Computed values

Compound	Space group	System	Method	ΔE_f [eV/atom]	lab value
LiCu7Mo3O16(ClO4)	P1	-	HSE06	-1.11	-
Pd38Zn6As	Amm2	-	LDA	-0.19	-
Pd2PtCu4	R-3m	-	r2SCAN	-0.10	-
LiCrSiO4	Imma	-	r²SCAN+U	-2.67	-
WB2	R-3m	-	PBEsol	-0.39	-
PtCu3N	Pm-3m	-	r2SCAN	0.12	-
CsSr5N10	P4/mmm	-	PBEsol	-0.55	-
Mg25Te2S23	Immm	-	r2SCAN	-1.54	-
Ag15HgMoO4(AsO4)(SO4)2Te4	P1	-	r2SCAN	-0.78	-
K3TeI	R3c	-	r²SCAN+rVV10	-1.30	-
ZrTa2Tl	Cmcm	no spin	r2SCAN	0.05	-
BaCu4Se3	P4/mmm	-	r2SCAN	-0.65	-
InTi2N2	P4/nmm	-	r2SCAN	-1.42	-
RuB2	R-3m	-	r2SCAN	-0.23	-
MgHf2TiN4	P4/mmm	-	r2SCAN	-1.79	-
chalcopyrite CdSiAs2	-	-	r²SCAN+rVV10	-0.19	formation enthalpy = -74.5 kJ/mol